We ran DFT (r2SCAN) on AlIn2MnS6 (C2/c, no. 15) and found that its slope of E_g versus pressure is 0.3 meV/GPa, its calculated ∂E_g/∂(ln V) is -0.02 eV, its calculated change in the smallest direct energy gap per unit volumetric strain is 0.32 eV, its logarithmic volume derivative of the magnetic moment is 0.38 and its K is 69.1 GPa. We ran DFT (r2SCAN) on Sn2MgBa3 (Ibam, no. 72) and found that its slope of E_g versus pressure is -75.1 meV/GPa, its calculated ∂E_g/∂(ln V) is 1.61 eV, its calculated change in the smallest direct energy gap per unit volumetric strain is 1.61 eV and its K is 21.4 GPa.